formula & space group & method & ε″ (interband, 0.5 eV) & ε″ (interband, 0.75 eV) & ε″ (interband, 1 eV) & ε″ (interband, 1.25 eV) & ε″ (interband, 1.5 eV) & ε″ (interband, 2 eV) \\
\hline
NiCu5Zn4 & P4/mmm & r²SCAN & 65 & 39 & 25 & 20 & 16 & 8.0 \\